Computed values

r²SCAN ΔSCF on r²SCAN+rVV10 geometries gives a surface Rh atom (bonded to 9 Rh, and to C and Al of the adsorbate; 0.2 Å above the adsorbate-free surface's top heavy atom; one of 2 alike) beside the adsorbed product of the step AlMe3 → AlMe2* + Me* on uncovered (111) face of rhodium (areal coverage of 1.01 per square nanometer) (remark: its lab check passed, but had no case like this; the product may have lower forms) an EB(Rh 3d5/2) (EF = 0, calibrated to one experimental line) of 307.18 eV, a ΔBE(Rh 3d5/2) vs. the substrate peak of -0.04 eV, an initial-state component of the Rh 3d5/2 binding energy shift with respect to the substrate line of -0.31 eV and a Rh 3d5/2 final-state shift vs. the substrate line of 0.27 eV.